Computed values

Q: What does r2SCAN+rVV10 give for cubic zinc selenide (111)A on an orthorhombic Ag₂BaSnSe₄(010) substrate?
A: The work of separation per unit area is 0.706 J m-2, the minimum distance across the interface d_min is 2.34 Å and the potential step due to the interface dipole is -0.568 eV.

Task: estimate the r2SCAN+rVV10 result for tetragonal tin monoxide (001) on a cubic cesium fluoride (100) substrate.
Answer: work of separation per unit area 0.161 J m-2, minimum distance across the interface d_min 4.01 Å and potential step due to the interface dipole 0.224 eV